| Crystal | Space group | Case | Functional | Result | observed |
|---|---|---|---|---|---|
| wurtzite gallium(III) arsenide | P6_3mc, no. 186 | (10-10) surface, 13.7 Å film | RPBE+D3 | electron affinity 3.70 eV | GaAs (F-43m): electron affinity = 4.07 eV (300 K) |
| ordered SnTe0.5S0.5Se | P2/m, no. 10 | 2D sheet, 1 layer | PET-OMat-S+D3(BJ) (machine-learned potential) | cleavage energy 0.36 J/m2 | - |